w-AlN:Sc with Sc at 16.7% of cation sites, filling adjacent (0001) cation layers successively, relaxed lattice, Al40Sc8N48 simulation cell by PBEsol -> lattice constant a 3.175 Å, lattice constant c 5.056 Å
(Al + Ta)-doped rutile TiO2 (8-f.u. cell, Ti sites substituted with 1 Al and 1 Ta), lowest-energy configuration found, (101) film coherently strained to RuO2, space group P1, ideal rutile axes by LDA (remark: not checked against measurements; for one orientation of the dopants) -> lattice constant a 4.576 Å, lattice constant b 4.430 Å, lattice constant c 2.940 Å, volume per formula unit 29.79 Å³, largest deviation of a cell angle from 90° 1.0 degrees
layered hexagonal phase of Al0.75Sc0.25N with a lanthanum cation fraction of 8.33%, constrained to stay flat, epitaxial constraint: wurtzite-phase (0001), biaxial strain -1%, single quasirandom configuration, Al32Sc12La4N48 by r2SCAN+rVV10 (remark: not checked against measurements) -> lattice constant a 3.259 Å, lattice constant c 4.795 Å
wurtzite-structure AlN containing 16.7 at.% magnesium and 16.7 at.% hafnium relative to total cations, (0001) thin film under +3% biaxial strain, one quasirandom Al32Mg8Hf8N48 supercell by PBEsol (remark: not checked against measurements) -> lattice constant a 3.341 Å, lattice constant c 4.823 Å